Computed values

| Compound | Space group | System | Functional | Remark | Result |
|---|---|---|---|---|---|
| ZrNi2Si3 | I4/mmm, tetragonal | - | vdW-DF-cx | - | electronic density of states near the Fermi level (within about 0.4 eV) 0.382 states/eV per atom |
| TiMo5Ge2 | P-4m2, tetragonal | at 4 GPa | DFT-r2SCAN | - | ΔV/V -1.637 % |
| Y4P3Bi | Pm-3m, cubic | at 0.5 GPa | DFT-HSE06 | - | average volume per atom 25 Å³/atom |
| VCrP | P-62m, hexagonal | - | DFT-PBEsol | - | formation energy from the elements -0.8 eV/atom |
| LaYbSe2S | Cmc2_1, orthorhombic | [010] axis strained uniaxially by +2.25% | DFT-r2SCAN | 4f levels left out | hole effective mass (harmonic mean over directions) 0.520 m₀; strain energy Es 2.592 meV per atom; longitudinal stress in uniaxial tension (+) or compression (−) 1.473 GPa |
| Co3Pd2Fe3 | P3m1, trigonal | - | DFT-PBEsol | - | magnetic moment per atom 1.7 Bohr magnetons per atom |
| HfSn2SiO8 | Immm, orthorhombic | - | DFT-PBEsol | - | formation energy from the elements -2.3 eV/atom |
| Cs2RuF6 | P-3m1 | - | DFT-r2SCAN | doubtful: the run may have ended in a false, metastable or unconverged electronic or spin state | lowest Γ-point phonon frequency excluding acoustic modes (imaginary reported as negative) -972.3 cm^-1 |
| Bi2Sb4SeTe8 | Cm, monoclinic | (001) biaxial strain, ε = +1.2% | HSE06+D3 | - | theoretical energy gap 0.6 eV |
| Hf3Co | Cmcm, orthorhombic | - | BEEF-vdW | doubtful: it includes the strain energy of another functional's geometry | formation energy from the elements -0.2 eV/atom |
| Pt5Mn | P4/mmm, tetragonal | - | DFT-PBEsol | not the ground state | elastic constant C13 198.9 GPa; elastic constant C33 332.6 GPa; elastic constant C44 84.17 GPa; maximum local spin moment 3.483 μ_B; Poisson's ratio (Voigt–Reuss–Hill average) 0.357; longitudinal wave speed cL in a polycrystal 4.231 km s⁻¹ |
| Ti6Co4Si3Ge3 | Amm2, orthorhombic | - | DFT-PBEsol | - | formation energy from the elements -0.7 eV/atom |
| C2F3N | Cmc21 | at 3 GPa | rVV10 | doubtful | hole effective mass (harmonic mean over directions) 5.471 m₀ |
| Cd2Zn2Hg2S3Se3 | P1, triclinic | ordered P1 structure with 75% unlike-atom pairs | HSE12s | - | theoretical energy gap 1.5 eV |
| C12H14N4O6Zn | P-1, triclinic | at 2 GPa | r2SCAN+D4 | - | me* 1.57 m₀ |
| SrCa2Ga4O9 | R32, rhombohedral | - | evGW0@r2SCAN | - | theoretical minimum direct band gap 4.596 eV |
| Cr2MoAu12 | I4/m, tetragonal | - | PBEsol+DMFT | - | maximum long-time d-shell magnetic moment in the paramagnetic phase 4.356 μ_B; largest instantaneous d-shell magnetic moment 4.436 μ_B |
| FeRh6Pd | Pmm2 | - | optB88-vdW | not the ground state | magnetic moment per atom 0.4 Bohr magnetons per atom |
| FeCo3Pt | P2_1/m, monoclinic | at 8 GPa | DFT-HSE06 | - | electronic density of states near the Fermi level (within about 0.2 eV) 0.260 states/eV per atom; spin polarisation in the vicinity of the Fermi level -31.73 %; maximum local spin moment 3.382 μ_B |
| Hg3GeO4 | P1 | +1.5% biaxial strain in the (100) plane | r2SCAN+D3(BJ) | - | average volume per atom 18 Å³/atom |
| USiS | P4/nmm, tetragonal | - | HISS | - | magnetic moment per atom 0.7 Bohr magnetons per atom |
| Zr2IrPt3Si4 | P-4m2, tetragonal | - | DFT-r2SCAN | - | electronic density of states near the Fermi level (within about 0.2 eV) 0.162 states/eV per atom |
| Sn4S4SeTe3 | P3m1, trigonal | (0001) biaxial strain, ε = +1% | HSE06+D3(BJ) | - | electronic density of states near the Fermi level (within about 0.4 eV) 0.144 states/eV per atom |
| C19Cr2Fe3O19Sb2 | P-1, triclinic | [010] axis strained uniaxially by -1% | r2SCAN+rVV10 | doubtful | hole effective mass (harmonic mean over directions) 4.054 m₀ |
| Cu4CdHgSn2Se4Te4 | Amm2 | - | PET-OMat-S (machine-learned potential) | - | VRH shear modulus G 18.50 GPa; aggregate Young's modulus Y (VRH) 49.09 GPa; Poisson's ratio (Voigt–Reuss–Hill average) 0.327; longitudinal wave speed cL in a polycrystal 3.464 km s⁻¹; transverse sound velocity vt of the polycrystalline aggregate 1.755 km s⁻¹; Debye temperature from elastic constants 192.5 K |
| Cs2ScI5 | P4/mmm, tetragonal | [001] axis strained uniaxially by +0.75% | LAK | doubtful | me* 2.78 m₀ |
| In2AlSe4 | I-4 | -0.75% biaxial strain in the (001) plane | DFT-PBEsol | - | electronic density of states near the Fermi level (within about 0.2 eV) 0.331 states/eV per atom; strain energy Es 0.179 meV per atom; half-trace of the in-plane stress tensor (compression negative) -0.128 GPa |
| Zr4Ir4FeCoNi2Al4 | I-42m, tetragonal | (001) biaxial strain, ε = +1.5% | DFT-PBEsol | - | electronic density of states near the Fermi level (within about 0.4 eV) 0.534 states/eV per atom; spin polarisation in the vicinity of the Fermi level 17.76 %; strain energy Es 2.655 meV per atom; half-trace of the in-plane stress tensor (compression negative) 2.181 GPa |
| ZnPb3O4 | Amm2, orthorhombic | - | DFT-PBEsol | - | imaginary refractive index (193 nm) 1.491 |
| Pd7Cd | Fm-3m, cubic | (110) biaxial strain, ε = -2.4% | GFN1-xTB (tight binding) | - | strain energy Es 4.905 meV per atom; half-trace of the in-plane stress tensor (compression negative) -2.580 GPa |
| SrMg2InGe | I4mm, tetragonal | - | optB88-vdW | doubtful: it includes the strain energy of another functional's geometry | formation energy from the elements -0.5 eV/atom |
| Cd4SnSiO8 | P2/m | - | DFT (LDA) | - | theoretical energy gap 0.6 eV |